crystal	symmetry	system	theory	remark	result
a-InGaZnO4 at a low density of 5.53 g/cm³	-	Ga atom (bonded to 4 O at 1.83 to 1.87 Å), pristine, quenched model 4	r²SCAN	such values missed their lab check; a learned potential made the glass	quadrupole coupling C_Q of ⁷¹Ga -5.3 MHz; field-gradient asymmetry η 0.71
In-Ga-Zn oxide (amorphous, 1:2:1 metal atomic ratio)	-	O atom (bonded to 1 In and 2 Ga at 1.85 to 2.09 Å), pristine, quenched model 4	r²SCAN	such values missed their lab check; a learned potential made the glass	quadrupole coupling C_Q of ¹⁷O 6.02 MHz; field-gradient asymmetry η 0.13
the gas-phase dissociative ionization e⁻ + TaF2(OH) → TaF2 + OH⁺ + 2 e⁻	-	-	B2GP-PLYP-D3(BJ)//ωB97X-D3(BJ)	not checked against measurements; a ground state's spin is unsure	thermochemical threshold energy at 0 K 18.57 eV
indium zinc oxide (amorphous, 1 In per 1 Zn)	-	Zn atom (neighbours O at 1.90, 1.97, 1.99 and 2.20 Å; nearest metal Zn at 2.91 Å; 2.77 Å from the defect) at an O vacancy (charge +2; the missing O was bonded to 2 In and 1 Zn; nearest metals In at 2.0 Å, In at 2.1 Å, Zn at 2.8 Å, Zn at 3.3 Å and Zn at 3.5 Å)	r2SCAN ΔSCF	not checked against measurements; a learned potential made the glass; without the cell's charged background, about 0.2 eV higher per unit of positive charge	core-level Zn 2p binding-energy shift (relative to its element's mean in the defect-free film) 0.26 eV
isolated neutral P–Rh atom pair	-	pair energy minus the sum of the isolated-atom energies, lowest state found	scalar-relativistic CCSD(T)	not checked against measurements	interaction energy (0.5 Å apart) 1247.2 eV; interaction energy (0.6 Å apart) 713.1 eV; interaction energy (0.7 Å apart) 433.0 eV; interaction energy (0.8 Å apart) 269.3 eV; interaction energy (0.9 Å apart) 164.2 eV; interaction energy (1 Å apart) 98.26 eV
2H-phase WSe2 (P63/mmc) with 12.5% substitution of Nb for W (dopant density 2.0×10²¹ cm⁻³)	-	bulk layered material, ordered neutral dopants, lattice constants fixed at pristine r2SCAN+rVV10 values, SOC neglected	r2SCAN on r2SCAN+rVV10 geometries	not checked against measurements	calculated band gap of the undoped host 1.136 eV
dissociation of adsorbed AlH(CH3)2Br into adsorbed Al(CH3)2Br and H on the Al/Sc-terminated Al3Sc(111) surface	-	-	rev-vdW-DF2	this method missed its lab check; only an estimate, as no saddle converged; the top lies below the separated reactants or products	activation barrier from the adsorbed reactant -0.08 eV
3C-SiC (F-43m) containing 1.8×10²¹ cm⁻³ of substitutional Sb_C (3.7% of the C sublattice)	-	neutral dopants arranged periodically, fixed undoped r2SCAN cell, without spin-orbit interaction	LAK on r2SCAN geometries	not checked against measurements	shift of the conduction band edge on doping (aligned at the host's cores) -0.276 eV; spectral weight kept by the conduction band edge 92 %; share of the conduction band edge on Sb 5.6 %
gas-phase dissociative electron attachment e⁻ + Ru(EtCp)Me(CO) → Ru(EtCp)Me⁻ + CO	-	-	PBE0-D3(BJ)//ωB97X-D3(BJ)	not checked against measurements; a ground state's spin is unsure	thermochemical threshold energy at 0 K 1.75 eV
amorphous Si3N4 with areal densities of 4.3 × 10¹⁴ NH2/cm² and 4.3 × 10¹⁴ NH/cm²	-	intact adsorbed Zr(NMe2)4, adsorbate coverage of 0.86 per nm²	r2SCAN on r2SCAN+rVV10 geometries	one small patch, and a learned potential made the glass; the surface is metastable, as it has a lower form; partly dissociated, with a bond stretched by over 18%; a bond of the surface opens	shift of the vacuum level by the adsorbate (relative to the adsorbate-free surface) -0.10 eV
N(O) substitutional point defect at the 180° domain wall with (010) wall plane in FE orthorhombic Pca2_1 HfO2	-	with the tetragonal pattern reversed and the polar layers in register, which is locally Pbca, charge -1, defect at (0.25, 0.75, 0.25) of the non-polar parent's cell, 3-fold O site, one defect per 53 Å² of wall, wall moving with oxygen staying in its cation tetrahedron	r2SCAN on r2SCAN+rVV10 geometries	not checked against measurements; uncorrected for its images' field, which can attract the wall	barrier for the wall to step through the defect (easier direction) 1.942 eV; barrier for the wall to step through the defect (harder direction) 1.994 eV; highest overall climb for the wall to pass the defect (easier direction) 2.254 eV; highest overall climb for the wall to pass the defect (harder direction) 2.302 eV
(100) surface of HfF4	-	reaction Hf(CF3COO)* + F* + CF3COOH(g) → Hf(CF3COO)2* + HF(g) at a top Hf atom (originally bonded to 6 F), 1.52 nm^2 surface supercell	HSE06-D3(BJ)//r2SCAN+rVV10	not checked against measurements	reaction energy of the ligand's uptake -0.40 eV
gaseous BH(PH3)	-	name: hydrido(phosphine)boron	PBE0-D3(BJ)//ωB97X-D3(BJ)	-	electronic energy of the singlet relative to the triplet 0.32 eV
polar orthorhombic (Pca21) HfO2 with 75% Zr on the cation sites, the dopants filling adjacent cation planes in turn, normal to the b axis	-	stress-free Zr24Hf8O64 cell, monodomain, 1 = long axis, 3 = polarization direction with fluorite as the nonpolar reference	HSE06	not checked against measurements	piezoelectric constant e33 -1.38 C/m²; piezoelectric constant e31 -1.97 C/m²; piezoelectric constant e32 -1.69 C/m²; piezoelectric constant e15 -0.32 C/m²; piezoelectric constant e24 0.61 C/m²
an isolated pair of neutral H and Sc atoms	-	lowest electronic state found, relative to the separate atoms	scalar-relativistic Hartree-Fock	not checked against measurements	interaction energy (0.25 Å apart) 364.6 eV; interaction energy (0.3 Å apart) 254.1 eV; interaction energy (0.35 Å apart) 180.7 eV; interaction energy (0.4 Å apart) 130.4 eV; interaction energy (0.45 Å apart) 95.38 eV; interaction energy (0.5 Å apart) 70.79 eV
surface reaction BHOC(CF3)(CHC(CF3)(O))(ads) → hfac(ads) + BH(ads) on Ru(0001)	-	hfac: hexafluoroacetylacetonate	optB88-vdW//rev-vdW-DF2	the same calculation in rev-vdW-DF2 missed its lab check	activation barrier from the adsorbed reactant 1.13 eV
Sc-doped tetragonal (P42/nmc) HfO2 with Sc on 6.25% of cation sites and compensating vacancies on 1.56% of O sites	-	epitaxially strained to the (001) plane of the polar phase at -2% biaxial strain, in its own lowest-energy orientation, single Hf30Sc2O63 SQS	r2SCAN+rVV10	-	density 10.460 g/cm³; effective polar phonon frequency 209 cm-1
gas-phase dissociation GeH2Me⁻ → GeH2 + CH3⁻	-	-	ωB97M-V//ωB97X-D3(BJ)	not checked against measurements	dissociation energy at 0 K 3.45 eV
cristobalite-like germanium diselenide	No. 122	C_Ge	r2SCAN+rVV10 with HSE06 band edges	the carriers may be the host's own	zero phonon line (hole capture at charge -2) 1.78 eV; relaxation energy (hole capture at charge -2) 0.49 eV; mean phonon energy (hole capture at charge -2) 16 meV; classical barrier to nonradiative capture (hole capture at charge -2) 0.83 eV; emission width at 300 K (hole capture at charge -2) 0.38 eV
gas-phase negative ion formation via e⁻ + AuCl(PH3) → Au(PH3) + Cl⁻	-	-	PBE0-D3(BJ)//ωB97X-D3(BJ)	not checked against measurements	thermochemical threshold energy at 0 K 0.91 eV
GaN (P63mc) with Sn on 6.25% of the Ga sites (2.7×10²¹ cm⁻³)	-	periodic array of neutral dopants, at the undoped r2SCAN lattice, no spin-orbit coupling	r²SCAN	the same calculation in HSE06 missed its lab check	calculated change in the band gap on doping (between the host-like band edges) -0.251 eV
substrate-free ZrO2 film with a thickness of 4 cation layers, cut parallel to the (010) plane of the polar Pca21 crystal	-	polar c axis, coverage of 2 H2O per 27 Å² on each face	r2SCAN+rVV10	not checked against measurements; it may have no barrier to the lower form; only metastable	mean cation Bader charge in cation layer 1 (counted from the surface, mean of both faces) 2.69 e; mean cation Bader charge in cation layer 2 (counted from the surface, mean of both faces) 2.68 e
hydroxylated monoclinic HfO2(-111) surface (2.3 terminal OH/nm², 2.3 bridging OH/nm²)	-	N atom (in C6H17HfN2; bonded to 2 C and Hf) of the adsorbed product of the step O-Hf(NEtMe)3* → O-HfH(NEtMe)2* + MeN=CHMe (earlier: Hf(NEtMe)4 binds at O-H and loses NEtMe as HNEtMe), adsorbate coverage of 0.76 per nm²	PBEsol ΔSCF on r2SCAN+rVV10 geometries	not checked against measurements; the product may have lower forms	core-level N 1s binding-energy shift (relative to N bonded to 2 C and Hf in gaseous Hf(NEtMe)4) -0.25 eV
isolated neutral Ti–Bi atom pair	-	pair energy minus the sum of the isolated-atom energies, lowest state found	scalar-relativistic LDA	not checked against measurements	interaction energy (0.3 Å apart) 10199.6 eV; interaction energy (0.35 Å apart) 6822.4 eV; interaction energy (0.4 Å apart) 4674.6 eV; interaction energy (0.45 Å apart) 3311.3 eV; interaction energy (0.5 Å apart) 2416.1 eV; interaction energy (0.6 Å apart) 1347.3 eV